Computed values

RPBE gives the tetragonal ThCo2GeSi(001) surface (space group I4mm) an adsorption energy of N by RPBE of -1.27 eV.
RPBE gives the tetragonal ReRh2Ir(001) surface (space group P4mm) an adsorption energy of N by RPBE of -0.31 eV, an adsorption energy of O by RPBE of 0.49 eV and an adsorption energy of N less that of O by RPBE of -0.80 eV.
RPBE gives the (001) surface of ThRu2Si2 (space group I4/mmm) an adsorption energy of N by RPBE of -0.61 eV.
RPBE predicts that the orthorhombic CaRu2GeN(112) surface (space group Cmcm) has an adsorption energy of N by RPBE of -0.53 eV.